DFT results

- HfS₆Sn₂Zr (Pmc2₁): CAM-B3LYP (remark: doubtful: it includes the strain energy of another functional's geometry) ΔE_mix vs. Pnma SnZrS₃ and Pnma SnHfS₃ 0.433 meV atom⁻¹
- Hf₃S₁₂Sn₄Zr (Pm): CAM-B3LYP (remark: doubtful: it includes the strain energy of another functional's geometry) ΔE_mix vs. Pnma SnZrS₃ and Pnma SnHfS₃ 0.331 meV atom⁻¹